{"formula": "alpha-quartz SiO2", "sg": "P3221", "case": "interstitial Ir, charge +2, spin 1/2, about C1 symmetry, nucleus: O with 2 Si at 1.63 to 1.66 Å and 1 Ir at 2.47 Å, 2.47 Å from the atom with the most spin", "xc": "r2SCAN on HSE06 geometries", "remark": "in a test radical the isotropic part was over 25% off the all-electron value", "¹⁷O Fermi contact term [MHz]": -75.6, "axial component of the ¹⁷O hyperfine tensor, (A∥ − A_iso)/2 [MHz]": -11.9}
{"formula": "NO adsorbed on the hydroxylated monoclinic HfO2 (001) surface (7.6 bridging OH/nm²)", "case": "undissociated, 0.95 molecules/nm²", "xc": "HSE06-D3//r2SCAN+rVV10", "remark": "not checked against measurements", "binding energy to the surface (negative if bound) [eV]": -0.34}